DFT results

Crystal & Space group & System & Method & Remark & top zone-centre optical mode [1/cm] \\
\hline
Al3P2Sb & P3m1 & - & r2SCAN meta-GGA & without LO-TO splitting & 441 \\
Al$_{9}$Cu$_{2}$Sr & P6/mmm, hexagonal & - & MACE-MPA-0 (machine-learned potential) & without LO-TO splitting & 405 \\
Sn$_{2}$HfS$_{5}$Se & P3m1, trigonal & - & r2SCAN+D3(BJ) & without LO-TO splitting & 356 \\
Pb$_{5}$MgSSe$_{5}$ & P2/m, monoclinic & biaxially strained by +4.5% in the (001) plane, cell otherwise fixed & r2SCAN meta-GGA & without LO-TO splitting & 210 \\